{"compound": "MgCu2Zn2", "space_group": "R-3m", "method": "r2SCAN", "cell volume per atom [Å^3/atom]": 13.7}
{"compound": "Mg5Zn4Sn", "space_group": "P4/mmm", "method": "r2SCAN", "formation enthalpy [eV/atom]": -0.06}
{"compound": "ordered Mg0.5Zn0.5Te", "space_group": "Pmn21", "method": "r2SCAN+rVV10", "3d orbital population per Zn atom (occupied states)": 10, "band center ε_3d − E_VBM of occupied Zn states [eV]": -6.54, "5s orbital population per Te atom (occupied states)": 1.9, "band center ε_5s − E_VBM of occupied Te states [eV]": -10.56, "5p orbital population per Te atom (occupied states)": 5.2, "band center ε_5p − E_VBM of occupied Te states [eV]": -1.91}
{"compound": "ordered HfIn0.5Al0.5", "space_group": "P4/mmm", "method": "r2SCAN", "L*": 75, "a*": -2, "CIE 1976 b* coordinate": 4, "C* (CIELAB color)": 4}
{"compound": "Sc6As2PTe3", "space_group": "C2/m", "method": "r2SCAN", "⟨ε_2^inter⟩ (800–2500 nm)": 5.7}
{"compound": "Cr2Rh3Ir3", "space_group": "P-6m2", "method": "r2SCAN", "local magnetic moment on Rh [Bohr magnetons]": -0.22, "local magnetic moment on Ir [Bohr magnetons]": -0.18}
{"compound": "C4H32Ca3O26P2", "space_group": "P-1", "method": "HSE06", "calculated direct band gap [eV]": 6.78, "bandgap calculated with spin–orbit coupling (SOC) [eV]": 6.72}
{"compound": "Mg2Ni6B", "space_group": "Fm-3m", "method": "r2SCAN", "3d orbital population per Ni atom (occupied states)": 8.9, "centre of gravity of the occupied Ni 3d states with respect to the Fermi energy [eV]": -1.73, "2p orbital population per B atom (occupied states)": 2.9, "centre of gravity of the occupied B 2p states with respect to the Fermi energy [eV]": -4.48}
{"compound": "Li2CdSiO4", "space_group": "Pmn21", "method": "r2SCAN", "elastic tensor component C44 [GPa]": 29.8, "elastic tensor component C55 [GPa]": 49.3, "elastic tensor component C66 [GPa]": 52.1}
{"compound": "Cs5HBr4", "space_group": "I4/mmm", "method": "r2SCAN+rVV10", "energy above hull (E_hull) [meV atom⁻¹]": 57, "cohesive energy per atom [eV/atom]": 2.87, "density [g cm⁻³]": 3.63}
{"compound": "Ti2Co4Al3", "space_group": "P-3m1", "method": "r2SCAN", "real part of the dielectric constant at a wavelength of 633 nm": 19, "optical dielectric constant (imaginary part, 633 nm)": 18}
{"compound": "CuAlTeO6", "space_group": "P42nm", "method": "r2SCAN", "V_zz(Cu) [×10²¹ V/m²]": 0.45, "Cu-site field-gradient asymmetry parameter": 0.54, "Cu quadrupolar coupling magnitude [MHz]": 2.38, "position of the highest-frequency peak in the copper NQR spectrum [MHz]": 1.24, "V_zz(Al) [×10²¹ V/m²]": -0.81, "Al-site field-gradient asymmetry parameter": 0.12}
{"compound": "Sr2PtGa3", "space_group": "Pmm2", "method": "r2SCAN", "remark": "metallic, and in good metals electrons carry most of the heat", "K/μ": 2.15, "speed of longitudinal sound waves [km s⁻¹]": 3.63, "transverse sound velocity [km s⁻¹]": 1.94, "average elastic wave velocity v_m [km s⁻¹]": 2.17, "Debye temp. [K]": 221, "minimum lattice thermal conductivity [W/m·K]": 0.49}
{"compound": "SrPt4Zn8", "space_group": "I4/mmm", "method": "r2SCAN", "cell volume per atom [Å^3/atom]": 16.2}
{"compound": "CaFeP", "space_group": "P4/nmm", "method": "r2SCAN+rVV10", "resistivity–mean free path product along the worst axis [×10⁻¹⁶ Ω m²]": 868, "transport spin polarization [%]": 7}
{"compound": "Hf6RhTe2", "space_group": "P-62m", "method": "r2SCAN", "resistivity–mean free path product along the worst axis [×10⁻¹⁶ Ω m²]": 80.1}